{"formula": "InSbPAs", "sg": "Pmm2, no. 25", "xc": "DFT-LDA", "density of states within about 0.2 eV of the Fermi level [states/eV per atom]": 0.303, "mean Fermi velocity [10⁵ m/s]": 7.352}